Simulation summary

According to r2SCAN, cobalt incorporated on the titanium sublattice in rutile TiO2 (net magnetization 2 μB (q = +1), 1 μB (q = 0)) (remark: one charge is never the lowest (negative U); the same atoms are lower as another defect; one charge would lose its carrier to a band; depends on the cell's size; from an extrapolated curve; such barriers missed their lab check, and real ones can be far lower) has a Marcus-theory energy barrier to electron capture, initial charge +1 of 1.08 eV.